Computed values

1. a-InGaZnO$_4$ model prepared by cooling at 270 K/ps, O atom (bonded to 2 In and 1 Zn; 3.01 Å from the defect) at an O vacancy holding one H (charge -1; as H on metal; the missing O was bonded to 2 In and 1 Ga; nearest metals Ga at 1.6 Å, In at 2.1 Å, In at 2.7 Å, Ga at 3.5 Å and Ga at 3.6 Å): HSE06 on r2SCAN geometries (remark: such values missed their lab check; a learned potential made the glass; it may ionize in a larger cell; metals trap two of the electrons, and in HSE06 such forms are almost never as stable as charge +1) ¹⁷O quadrupolar coupling constant C_Q 5.75 MHz